Simulation summary

transition-state theory on rev-vdW-DF2//r²SCAN+rVV10 (no better than guessing on published processes) gives the initial uptake of MoO2Cl2 after the inhibitor (dimethylamino)trimethylsilane (100 Pa; a full layer wherever it stays) on Si(110), with one H on each top Si atom versus amorphous HfO2 with 6.7 OH per nm² (precursor at 10 Pa) (remark: this method missed its lab check on sticking probabilities; first steps on ideal surfaces, not a film's selectivity; one patch of a glass that a learned potential made; the limits are for a further step that takes 1 s or no time; this approach missed its lab check on selectivity) a lower limit of log10 of the uptake rate on H-terminated Si(110) over that on HfO2 (250 °C) of -6.4 and a upper limit of log10 of the uptake rate on H-terminated Si(110) over that on HfO2 (250 °C) of -5.